Task: estimate the TASK result for Cd4HgZnSe6 [P3m1].
Answer: directionally averaged hole effective mass (harmonic mean) 0.340 mₑ

Task: estimate the BEEF-vdW result for CdPb₃Te₄ [Pmmm].
Answer: volume 34.9 A^3/atom

Q: What does HSE give for Al₄IrRh₃ [P4/mmm]?
A: The lowest zone-center optical phonon frequency (negative if imaginary) is 86.25 cm-1.

Q: What does DFT-LDA give for HgCd₂S₂Te [Imm2] (+3% biaxial strain parallel to (010))?
A: The E_strain is 13.13 meV/atom and the average in-plane stress (σ_xx + σ_yy)/2 (tensile > 0) is 2.556 GPa.

Task: estimate the GGA-PBEsol result for In2AlNAs2 [I-4m2] (+1% biaxial strain in the (001) plane).
Answer: volume 21.8 A^3/atom

Task: estimate the r²SCAN+rVV10 result for Pt₂SSeTe₂ [R3m].
Answer: N(E) within ~0.2 eV of E_F 0.538 states/eV per atom

Task: estimate the r²SCAN result for vanadium diselenide [R3m].
Answer: maximum local spin moment 1.076 μ_B

Q: What does BEEF-vdW give for Sn₅Ge₂Si₃ [Imm2]?
A: The volume is 29.1 A^3/atom.